DFT results

Q: What does HSE06-D3(BJ)//r2SCAN+rVV10 with a ωB97M-V cluster correction give for the reaction O-H* + In(acac)3 → O-In(acac)2* + Hacac (first ligand exchange) on (101)-oriented alpha-cristobalite SiO2 with a silanol number of 4.9 OH/nm2 (all single silanols) (periodic cell with a 1.63 nm² cross section) (remark: r2SCAN+rVV10 missed its lab check on barriers; a higher saddle may lie on the way)?
A: The Ea (from the adsorbed state) is 0.38 eV, the barrier height measured from the separated reactants is -1.19 eV, the reverse barrier height measured from the adsorbed product state is 0.33 eV and the maximum rise in energy from any state to a later one on the full reaction and desorption profile is 0.99 eV.